Simulation summary

Ca4SiN4 in P21/c, evaluated at temperature T = 600 K; DFT (r2SCAN); lattice thermal conductivity along the a axis: 2.4 W/mK; lattice contribution to the b-axis thermal conductivity: 1.9 W/mK; lattice thermal conductivity along [001]: 1.8 W/mK
ZnS in P3m1, evaluated at temperature T = 600 K; DFT (r2SCAN); lattice thermal conductivity (kL): 10 W/mK; lattice thermal conductivity without isotope scattering: 11 W/mK; polycrystalline lattice thermal conductivity (100 nm grain size): 5.6 W/mK; lattice thermal diffusivity: 5.0 mm²/s; isochoric volumetric heat capacity: 2.06 MJ/(m³ K); anharmonic phonon linewidth as a percentage of phonon frequency (weighted by heat capacity): 4.0
Ba3ZnTiWO9 in P63mc, at 300 K; DFT (r2SCAN); lattice thermal conductivity along the a axis: 2.2 W/mK; lattice contribution to the b-axis thermal conductivity: 2.2 W/mK; lattice thermal conductivity along [001]: 2.5 W/mK
LiNdP4N8 in Pnma, evaluated at temperature T = 600 K; DFT (r2SCAN); lattice thermal conductivity (kL): 4.8 W/mK; lattice thermal conductivity without isotope scattering: 4.9 W/mK; polycrystalline lattice thermal conductivity (100 nm grain size): 3.5 W/mK; lattice thermal diffusivity: 1.6 mm²/s; isochoric volumetric heat capacity: 3.06 MJ/(m³ K); anharmonic phonon linewidth as a percentage of phonon frequency (weighted by heat capacity): 1.7